1. KNi2Se2 (I4/mmm): r2SCAN density of states within about 0.4 eV of the Fermi level 1.082 states/eV per atom
2. Ni2Al5 (C2/m): TPSS density of states within about 0.4 eV of the Fermi level 0.340 states/eV per atom
3. rocksalt SnAs, phosphorus-on-arsenic substitution, 1/16 substitution: PBE density of states within about 0.4 eV of the Fermi level 0.374 states/eV per atom
4. C15 LaRu2 (Fd-3m), Cu substituting for Ru, 1 in 16: AM05 density of states within about 0.4 eV of the Fermi level 1.306 states/eV per atom